DFT results

At the r2SCAN on HSE06 geometries level, a vacancy–tin defect pair (Va_O–Sn_Si) in low quartz (O2Si) (charge -1, spin 1/2, about C1 symmetry, nucleus: O with 2 Si at 1.60 to 1.64 Å, 3.5 Å from the atom with the most spin) (remark: in a test radical the isotropic part was over 25% off the all-electron value) shows an isotropic hyperfine parameter a for ¹⁷O of -33.0 MHz and an axial component of the ¹⁷O hyperfine tensor, (A∥ − A_iso)/2 of -2.21 MHz.